Calculated properties

Crystal, System, Method, Remark, Binding energy relative to the free atom (positive = bound) [eV]
a single Pd adatom on Ru(0001), unreacted with the surface, r2SCAN+rVV10, this method missed its lab check, 4.11
individual Co adatom on the (2×1) reconstruction of Si(100) with all dimer atoms singly F-terminated, surface reaction allowed, HSE06+D3(BJ)//r2SCAN+rVV10, "the same calculation in r2SCAN+rVV10 missed its lab check; an atom lies within the surface; it reacts with the surface, and a lower structure may well be missing", 2.30